DFT results

1. YSc2In2N5 (I4mm, no. 107), (110)-oriented surface, thickness t = 7.0 Å: revTPSS (remark: doubtful: it includes the strain energy of another functional's geometry) E_surf 1.04 J m⁻²
2. SiO2 (Cc, no. 9), (010)-oriented surface, thickness t = 12.8 Å: WC (remark: doubtful: it includes the strain energy of another functional's geometry) E_surf 1.82 J m⁻²; vs experimental value: SiO2 (phase not stated): mean surface energy 0.2577 J/m² (powder, filler surface in air, sum of dispersion and polar components, gravimetric wetting measurement)
3. PdAu (R-3m, no. 166), (11-20)-oriented surface, thickness t = 5.7 Å: PBE E_surf 1.29 J m⁻²
4. MnMoO4 (P2/c, no. 13), (001)-oriented surface, thickness t = 7.1 Å: LDA (remark: not the ground state) E_surf 1.53 J m⁻²
5. PdSeS (Pca21, no. 29), (100)-oriented surface, thickness t = 11.6 Å: WC (remark: doubtful: it includes the strain energy of another functional's geometry) E_surf 0.67 J m⁻²
6. ordered CdSe0.5Te0.5 (P3m1, no. 156), (11-20)-oriented surface, thickness t = 6.7 Å: PET-OMat-S (machine-learned potential) E_surf 0.19 J m⁻²
7. AgCuPdSn (Pmn21, no. 31), (100)-oriented surface, thickness t = 9.0 Å: PBEsol E_surf 1.02 J m⁻²
8. LiMg2 (P63/mmc, no. 194), (0001)-oriented surface, thickness t = 22.7 Å: r2SCAN+D3(BJ) (remark: doubtful: it includes the strain energy of another functional's geometry) E_surf 0.88 J m⁻²
9. ε-Ti2N (P42/mnm, no. 136), (100)-oriented surface, thickness t = 12.4 Å: WC (remark: doubtful: it includes the strain energy of another functional's geometry) E_surf 3.29 J m⁻²
10. pyrite-type PdSe2, (110)-oriented surface, thickness t = 4.4 Å: PBE E_surf 0.50 J m⁻²
11. Ge3C (P3m1), (11-20) surface, 3.6 Å film: LDA (remark: doubtful: it includes the strain energy of another functional's geometry) E_surf 0.47 J m⁻²
12. GeSiO4 (Pc), (010) surface, 15.3 Å film: PBEsol E_surf 1.77 J m⁻²